First-principles data

Sr2Zn3O5 (Immm) by r2SCAN shifted to the HSE06 gap → refractive index at 589 nm for light polarized along a 2.00, refractive index n along [010] at λ = 589 nm 2.06, n (E ∥ c, λ = 589 nm) 2.09
trigonal Li₄TlBr₅ (P3m1, No. 156) by r2SCAN+rVV10 shifted to the HSE06 gap → refractive index at 589 nm (E ⊥ c) 1.82, n (E ∥ c, λ = 589 nm) 1.86
SiNCl (Pca21) by r2SCAN+rVV10 shifted to the HSE06 gap → refractive index at 589 nm for light polarized along a 1.75, refractive index n along [010] at λ = 589 nm 1.85, n (E ∥ c, λ = 589 nm) 1.76
tetragonal Rb₂HgPdBr₆ (I4/mmm, No. 139) by r2SCAN+rVV10 shifted to the HSE06 gap → refractive index at 589 nm (E ⊥ c) 3.42, n (E ∥ c, λ = 589 nm) 2.04
orthorhombic GdTeI (Pmmn, No. 59) by r2SCAN+rVV10 shifted to the HSE06 gap → refractive index at 589 nm for light polarized along a 2.80, refractive index n along [010] at λ = 589 nm 3.05, n (E ∥ c, λ = 589 nm) 2.60
triclinic C₁₁H₁₁Br₂NO₅ (P1̄, No. 2) by r2SCAN+rVV10 shifted to the HSE06 gap → n(589 nm) at 44° from the a axis 1.72, n(589 nm) at 51° from the a axis 1.79, n at 589 nm along the indicatrix axis 6° from the crystallographic c axis 1.84
orthorhombic Na₄Ba₂SrAs₄ (Immm, No. 71) by r2SCAN+rVV10 shifted to the HSE06 gap → refractive index at 589 nm for light polarized along a 3.03, refractive index n along [010] at λ = 589 nm 3.24, n (E ∥ c, λ = 589 nm) 3.05
orthorhombic BiIn₂SbO₈ (Cmmm, No. 65) by r2SCAN shifted to the HSE06 gap → refractive index at 589 nm for light polarized along a 2.42, refractive index n along [010] at λ = 589 nm 2.32, n (E ∥ c, λ = 589 nm) 2.29
triclinic MoH₅C₉O₃F₃ (P1, No. 1) by r2SCAN+rVV10 shifted to the HSE06 gap → refractive index n at 49° from [010] (λ = 589 nm) 1.80, n at 589 nm along the indicatrix axis 32° from the crystallographic c axis 1.92, n(589 nm) at 33° from the a axis 1.99
monoclinic Rb₂Li₂CeS₄ (C2/m, No. 12) by r2SCAN+rVV10 shifted to the HSE06 gap → n at 589 nm along the indicatrix axis 9° from the crystallographic c axis 2.17, refractive index n for 589 nm light polarised nearly normal to the b–c plane 2.38, refractive index n along [010] at λ = 589 nm 2.39
C4H9NOS2 (P-1) by r2SCAN+rVV10 shifted to the HSE06 gap → n at 589 nm along the indicatrix axis 41° from the crystallographic c axis 1.67, n(589 nm) at 38° from the a axis 1.76, refractive index n at 41° from [010] (λ = 589 nm) 1.84
monoclinic CuMgGe₂O₆ (C2/c, No. 15) by r2SCAN shifted to the HSE06 gap → n at 589 nm along the indicatrix axis 39° from the crystallographic c axis 1.79, refractive index n along [010] at λ = 589 nm 1.81, n(589 nm) at 51° from the a axis 1.85
trigonal RbNaHfF₆ (P3̄1c, No. 163) by r2SCAN shifted to the HSE06 gap → refractive index at 589 nm (E ⊥ c) 1.39, n (E ∥ c, λ = 589 nm) 1.38
NiGaO3 (P-1) by r2SCAN+U shifted to the HSE06 gap → refractive index n at 60° from [010] (λ = 589 nm) 2.42, n at 589 nm along the indicatrix axis 12° from the crystallographic c axis 3.04, n(589 nm) at 31° from the a axis 3.12
TlSrVS4 (P21/m) by r2SCAN+rVV10 shifted to the HSE06 gap → n(589 nm) at 40° from the a axis 2.75, n at 589 nm along the indicatrix axis 22° from the crystallographic c axis 2.82, refractive index n along [010] at λ = 589 nm 2.88
monoclinic Ba₂PbWO₆ (C2/m, No. 12) by r2SCAN shifted to the HSE06 gap + spin-orbit coupling → refractive index n along [010] at λ = 589 nm 2.41, n(589 nm) at 27° from the a axis 2.41, n at 589 nm along the indicatrix axis 62° from the crystallographic c axis 2.43